Q: What does LAK on r²SCAN geometries give for an O atom (bonded to 2 Ga and 2 Zn; 3.80 Å from the defect) at an O vacancy (charge 0; the missing O was bonded to 2 In and 2 Zn; nearest metals In at 1.7 Å, Zn at 1.9 Å, In at 2.1 Å, Zn at 2.1 Å and Ga at 3.4 Å) in low-density amorphous InGaZnO₄ (5.24 g/cm³) (remark: such values missed their lab check; a learned potential made the glass)?
A: The C_Q (e²qQ/h) of ¹⁷O is -2.74 MHz.